LuScPt2 (space group Fm-3m), wavelength: 633, thickness: 10 by PBEsol, for the best-conducting or the mean polarisation (remark: above a zero of ε1 at 2.71 eV that is too damped to count) → first plasmon energy Ep (best-conducting or mean polarisation) 12.31 eV
PtBeSi (space group F-43m) by r2SCAN, for the best-conducting or the mean polarisation (remark: above a zero of ε1 at 3.32 eV that is too damped to count) → first plasmon energy Ep (best-conducting or mean polarisation) 18.82 eV
CuAu-type NaBi by r2SCAN, for the best-conducting or the mean polarisation → first plasmon energy Ep (best-conducting or mean polarisation) 3.62 eV
SrHg2 (space group Imma) by r2SCAN, for the best-conducting or the mean polarisation (remark: above a zero of ε1 at 2.23 eV that is too damped to count) → first plasmon energy Ep (best-conducting or mean polarisation) 8.74 eV
CaIrSn2 (space group Cmcm) by r2SCAN, for the best-conducting or the mean polarisation → first plasmon energy Ep (best-conducting or mean polarisation) 15.48 eV
CaZnAl (space group Imma) by r2SCAN, for the best-conducting or the mean polarisation → first plasmon energy Ep (best-conducting or mean polarisation) 12.86 eV
Li2Sb (space group Cmcm) by r2SCAN+rVV10, for the best-conducting or the mean polarisation → first plasmon energy Ep (best-conducting or mean polarisation) 2.71 eV
Ac2IrTl4In4 (space group P4/mmm), wavelength: 633, thickness: 10 by r2SCAN, for the best-conducting or the mean polarisation → first plasmon energy Ep (best-conducting or mean polarisation) 11.21 eV
Ni2B (space group I4/mcm) by r2SCAN, for the best-conducting or the mean polarisation → first plasmon energy Ep (best-conducting or mean polarisation) 9.81 eV
SrNiGe2 (space group Cmcm) by r2SCAN, for the best-conducting or the mean polarisation → first plasmon energy Ep (best-conducting or mean polarisation) 14.05 eV
Na5LiSn2 (space group I-42d) by r2SCAN, for the best-conducting or the mean polarisation → first plasmon energy Ep (best-conducting or mean polarisation) 1.57 eV
Pt4Zn3Ge3Si2 (space group P-43m) by r2SCAN, for the best-conducting or the mean polarisation (remark: above a zero of ε1 at 2.83 eV that is too damped to count) → first plasmon energy Ep (best-conducting or mean polarisation) 17.11 eV
YRuAsO (space group P4/nmm), wavelength: 633, thickness: 10 by PBEsol, for the best-conducting or the mean polarisation → first plasmon energy Ep (best-conducting or mean polarisation) 16.91 eV
LiPd2Ga2 (space group P-3m1), wavelength: 633, thickness: 10 by PBE, for the best-conducting or the mean polarisation → first plasmon energy Ep (best-conducting or mean polarisation) 13.50 eV
Bi2Sb (space group P-3m1) by r2SCAN, for the best-conducting or the mean polarisation → first plasmon energy Ep (best-conducting or mean polarisation) 5.25 eV
AgWO3 (space group Pm-3m) by r2SCAN, for the best-conducting or the mean polarisation → first plasmon energy Ep (best-conducting or mean polarisation) 2.30 eV
Mg2RuZn (space group Fm-3m) by r2SCAN, for the best-conducting or the mean polarisation → first plasmon energy Ep (best-conducting or mean polarisation) 14.09 eV
PtAu2Al6 (space group Immm) by r2SCAN, for the best-conducting or the mean polarisation → first plasmon energy Ep (best-conducting or mean polarisation) 2.58 eV
Nb6PdSn (space group Pm-3), wavelength: 633, thickness: 10 by r2SCAN, for the best-conducting or the mean polarisation → first plasmon energy Ep (best-conducting or mean polarisation) 20.91 eV
CaSn3 (space group Pm-3m) by r2SCAN, for the best-conducting or the mean polarisation → first plasmon energy Ep (best-conducting or mean polarisation) 13.42 eV
LuRh6SiAs3 (space group P-6m2) by r2SCAN, for the best-conducting or the mean polarisation → first plasmon energy Ep (best-conducting or mean polarisation) 23.36 eV
CaLuNi2P2 (space group P6_3/mmc) by r2SCAN, for the best-conducting or the mean polarisation → first plasmon energy Ep (best-conducting or mean polarisation) 16.99 eV
Li2BaBi2 (space group I4/mmm), wavelength: 633, thickness: 10 by r2SCAN, for the best-conducting or the mean polarisation → first plasmon energy Ep (best-conducting or mean polarisation) 2.02 eV
MgNb2Si2 (space group P4/mbm), wavelength: 633, thickness: 10 by PBEsol, for the best-conducting or the mean polarisation (remark: above a zero of ε1 at 1.20 eV that is too damped to count) → first plasmon energy Ep (best-conducting or mean polarisation) 18.71 eV